Simulation summary

We ran r²SCAN on an O atom (neighbours Ga at 1.89 Å (which has 4 O), Zn at 1.97 Å (3 O), Zn at 2.06 Å (4 O), Zn at 2.28 Å (5 O); 2.22 Å from the defect) at an O vacancy (charge +2; the missing O was bonded to 4 Zn; nearest metals Zn at 2.1 Å, Zn at 2.4 Å, Zn at 2.6 Å, Zn at 3.0 Å and Ga at 3.2 Å) in amorphous Ga-Zn oxide (Ga:Zn = 1:5) (remark: not checked against measurements; a learned potential made the glass; includes a lasting rearrangement of the glass; without the cell's charged background, about 0.2 eV higher per unit of positive charge; with the core hole its sign may differ) and found that its initial-state chemical shift of the O 1s binding energy from its mean in the defect-free film is 0.97 eV and its change in the atom's initial-state O 1s binding energy on introducing the defect is 0.83 eV.
We ran PBEsol on rescaled r²SCAN geometries on cleavage fracture on a (111) plane decorated with Mn_Cu substitutional defects in copper (Fm-3m) (Mn coverage 9.04 atoms nm⁻² or 1 per 2 primitive 1×1 cells, no net cell charge, cleavage through a 2.06 Å interlayer gap) (remark: not checked against measurements) and found that its relaxed W_sep (total for the two surfaces) is 3.46 J m⁻².
We ran r²SCAN+rVV10 on Co_3 cluster on the bare (0001) surface of hexagonal La2O3 (lowest in energy among the heaped or upright isomers) and found that its shortest Co-Co bond length in the cluster is 2.19 Å, its nearest-neighbour distance to surface O is 1.82 Å, its qB(cluster) is 0.09 e, its net Hirshfeld spin moment of the cluster is 5.1 μB and its E_adh (vs. isolated cluster at its as-adsorbed geometry, positive if bound) is 3.37 eV.
When a single interstitial B atom in a-Ti35Al15N50 (starting positions at the largest voids, after relaxation, mean over sites) is calculated with PBEsol on r²SCAN geometries (remark: the same calculation in r2SCAN missed its lab check; a learned potential made the glass; the glass settled further at some sites; single hops understate the barrier to diffusion), the lowest hopping barrier (single jump) is 0.93 eV and the solution energy at the easiest hop's saddle against bulk B is 1.38 eV.
We ran HISS on a nearest-neighbor Sn_Hf–Ta_Hf pair in monoclinic hafnium oxide (P2_1/c) (μ_tot(q = +1) = 0 μB, μ_tot(q = 0) = 1 μB, q = 0 in a metastable atomic configuration) (remark: one charge is never the lowest (negative U); such values missed their lab check) and found that its vertical emission energy for recombination of a conduction band electron with the defect in charge state +1 is 0.45 eV and its vertical photoionisation energy for electron release from charge state 0 is 2.43 eV.
When Be dissolved in niobium carbide (Fm-3m) (element-rich limits at μi = μi(pure element) or where a vacancy formation energy reaches zero, other compounds neglected) is calculated with optB86b-vdW on r²SCAN geometries (remark: the same calculation in r2SCAN missed its lab check; this route is in doubt), the Q (V_Nb mechanism, equilibrium, Nb-rich, from the most stable site) is 7.41 eV, the activation energy for C-vacancy-mediated diffusion at equilibrium under Nb-rich conditions, referenced to the most stable site is 2.47 eV, the activation energy for Nb-vacancy-mediated diffusion at equilibrium under C-rich conditions, referenced to the most stable site is 7.04 eV and the Q (V_C mechanism, equilibrium, C-rich, from the most stable site) is 2.60 eV.
We ran rev-vdW-DF2 on the reaction Ru(C2H5)Cp(CO)2* → Ru(cyclo[CCHCHCHCH])(C2H5)(CO)2* + H* on Ru(10-15) precovered with 8.9 CO per nm² (simulation cell of 1.69 nm² in the surface plane) (remark: this method missed its lab check on clean surfaces' barriers; the barrier may be far too high, as the path may not begin at the reactant's lowest pose; it binds differently on the clean surface) and found that its change in apparent activation energy relative to the clean surface, both measured from the gas phase is 1.92 eV.
When O at an interstitial site near the interface between (11-20)-oriented 4H-SiC and its SiO2 overlayer (1.7 Å into the 4H-SiC from interface 2, bonded to 3 Si at charge +2, bonded to 1 C + 1 Si at charge -2) is calculated with HSE (remark: one site in one model; a metastable level; includes a wider rearrangement of the stack; this method missed its lab check), the Et − Ev (-1/-2), 4H-SiC is 2.96 eV, the energy of the 4H-SiC CBM above the -1/-2 transition level is 0.17 eV, the thermodynamic charge-state transition energy (-1/-2) measured from the valence band top of amorphous SiO2 is 5.08 eV and the energy from the -1/-2 transition level up to the amorphous SiO2 CBM is 2.40 eV.
We ran PBEsol ΔSCF on r²SCAN geometries on an added Y atom (bonded to 7 O at 2.16 to 2.69 Å; 2.9 Å into the orthorhombic Hf0.5Zr0.5O2 from the electrode's outer plane that the polarization points towards) at Y on Hf's site (2.9 Å into the orthorhombic Hf0.5Zr0.5O2 from the electrode's outer plane that the polarization points towards) in a stack of orthorhombic Hf0.5Zr0.5O2 between TiN(111) electrodes with 5.6 more O per nm² (remark: atoms' shifts narrowly missed their lab check; one small model of the interface; the oxide has a head-to-head domain wall; a final state screened by an electron from the metal, up to 1 eV under the poorly screened one; the oxide's binding energies are probably too high) and found that its Y 3d binding-energy shift from gaseous YF3 (Fermi-level reference for the solid, vacuum-level reference for the gas) is -8.28 eV.
We ran rev-vdW-DF2 on chd adsorbed on Ir(111) precovered with 2.9 CH2CHCH2 per nm² (1.03 nm² cell, chd: 1,3-cyclohexadiene) (remark: this method missed its lab check on clean surfaces; the layer rearranges into a higher form than its reference, and a lower one may exist) and found that its surface binding energy of the adsorbate, Eb (negative if bound) is -1.88 eV and its E_ads − E_ads(clean surface), positive if weaker is 0.65 eV.
We ran optB86b-vdW on r²SCAN geometries on Rh_N in tantalum nitride (P-62m) (remark: not checked against measurements; may not be converged with the cell's size) and found that its E_sol(Rh) vs. bulk Rh and N2 is 7.47 eV.
When Mg_B in hexagonal boron nitride (at the measured lattice, charge 0, spin 1/2, about C1 symmetry, nucleus: N with 2 B at 1.42 to 1.43 Å and 1 Mg at 1.99 Å, with the most spin) is calculated with DD-PBE0 on HSE06 geometries, the ¹⁴N Fermi contact hyperfine constant is 50.4 MHz, the dipolar hyperfine coupling T of ¹⁴N (A∥ = A_iso + 2T) is 32.2 MHz, the e²Qq/h (¹⁴N) is 3.44 MHz and the net unpaired spin inside the atomic Voronoi polyhedron is 0.622 electrons.
When a nearest-neighbor B_Si–C_i pair in diamond cubic silicon (Fd-3m) (spin-polarized, total moment 0 μB at charge state +1 and 1 μB at charge state 0) is calculated with HISS (remark: this method missed its lab check), the (+/0) thermodynamic transition level above the valence band edge is 0.26 eV and the (+/0) thermodynamic transition level below the conduction band edge is 1.16 eV.
We ran r²SCAN on a Ga vacancy near the interface of Al2O3 on As-terminated In0.5Ga0.5As(001) (8.4 Å into the In0.5Ga0.5As from interface 2, the lower As-terminated (001) face of In0.5Ga0.5As against Al2O3, at a site bonded to 4 As) (remark: one site in one model; one charge is only metastable; the defect moves or rebonds away from this site; the same calculation in HSE06 missed its lab check) and found that its trap energy ET − EV for the 0/-1 transition, with respect to the In0.5Ga0.5As valence band is 0.21 eV.
We ran r²SCAN on Be_Al in Al7BN8 (Cm) (ordered alloy, Wyckoff position 4b, coordinated by 4 N at an average distance of 1.90 Å) and found that its net atomic charge of Be from Bader analysis, defect charge state +2 is 1.73 e, its net atomic charge of Be from Bader analysis, defect charge state +1 is 1.72 e and its net atomic charge of Be from Bader analysis, defect charge state -1 is 1.73 e.
When the second transition state in the aqueous cleavage of the Si-N bond of Si(NH2)2(OH)-NH2 (a silicon nitride cluster model) by H3PO4 with H3O⁺ (3 further explicit waters, etchant at 1 mol/L, its parts already together, associative path; at this point: H transfer) is calculated with ωB97M-V/SMD//B3LYP-D4, the bond order (Wiberg) of the Si–N linkage to the departing fragment is 0.47, the intrinsic atomic orbital partial charge on the central silicon atom is 1.83 e and the charge of the departing N atom in the intrinsic atomic orbital basis is -0.76 e.
When the reaction Zr* + 4 F* + NMe3(g) → Zr vacancy + ZrF4(NMe3)(g) at a top Zr atom (originally bonded to 6 F; already out on the surface, 6.4 Å from its lattice site) on fluorinated monoclinic ZrO2(-111), with 18.0 F per nm² (in a rebuilt form of the surface, 1.33 nm² cell) is calculated with rev-vdW-DF2//r²SCAN+rVV10 (remark: not checked against measurements; the surface has many rebuilt forms, and lower ones may exist; the surface is metastable, as it has a lower form), the overall reaction energy per atom removed is 0.96 eV.
When a nearest-neighbor Fe_Ga–Ge_Ga pair in wurtzite gallium nitride (P6_3mc) (charge +1, spin 5/2, about Cs symmetry, nucleus: Fe with 4 N at 1.95 to 2.01 Å, part of the defect and with the most spin) is calculated with HSE (remark: transition-metal guests' couplings missed their lab check; the orbital term is left out, and may be large), the isotropic hyperfine constant a of iron-57 is -15.3 MHz and the ⁵⁷Fe dipolar hyperfine parameter A_dip (A∥ = A_iso + 2A_dip) is 0.08 MHz.
We ran DD-PBE0 on HSE06 geometries on Mn_Si in β-silicon carbide (3C polytype, charge 0, spin 3/2, about Cs symmetry, nucleus: Si with 4 C at 1.87 to 1.89 Å, 3.12 Å from the atom with the most spin, mean of 2 alike) (remark: the isotropic part lacks core polarization) and found that its ²⁹Si Fermi contact term is -14.2 MHz and its b(²⁹Si) (A∥ = a + 2b) is -1.02 MHz.
We ran r²SCAN+rVV10 on O3 on hydroxylated monoclinic ZrO2(001) with 7.5 bridging OH per nm² (molecular adsorption, coverage 0.93 nm⁻²) and found that its net QTAIM charge of the adsorbate is -0.17 e and its VL shift upon adsorption is -0.10 eV.
When a Ga atom (with a share of the trapped electrons; neighbours O at 1.94, 1.97 and 2.06 Å; nearest metal Zn at 2.44 Å; 3.0 Å from the defect) at interstitial H (charge -1; as a hydroxyl; nearest metals Ga at 2.4 Å, Zn at 2.7 Å, Ga at 2.7 Å, Ga at 3.0 Å and Zn at 3.1 Å) in amorphous Ga-Zn oxide (Ga:Zn = 2:1) is calculated with HSE06 ΔSCF on r²SCAN geometries (remark: not checked against measurements; a learned potential made the glass; metals trap two of the electrons; without the cell's charged background, about 0.2 eV higher per unit of positive charge), the EB(Ga 2p) − ⟨EB(Ga 2p, defect-free film)⟩ is -0.54 eV.
We ran PBEsol on r²SCAN geometries on an extra Y atom in amorphous Zr2Al2O7 (Fermi level at mid-gap) (remark: not checked against measurements; a learned potential made the glass) and found that its charge state with the lowest formation energy is 3 e.
We ran optB88-vdW on rev-vdW-DF2 geometries on an ordered monolayer of the thiol C10H5F17S (R-SH → RS* + ½ H2, R = 1H,1H,2H,2H-perfluorodecyl) on (111) face of bare palladium (remark: this kind of calculation missed its lab check; r2SCAN+rVV10's magnetism here may be an artefact) and found that its grafting density σ with minimum energy per molecule (σ = 2.54, 3.05 or 3.81) is 2.54 molecules/nm².
When the reaction HCl(g) → HCl(surface, split or whole) on α-quartz SiO2(10-10) with 7.6 vicinal silanols per nm², after adsorbing 4.6 HCl per nm² (lateral cell area of 1.31 nm²) is calculated with (RPA+rSE)@PBEsol//r²SCAN+rVV10 (remark: not checked against measurements), the average reaction energy from zero to this coverage is -0.37 eV.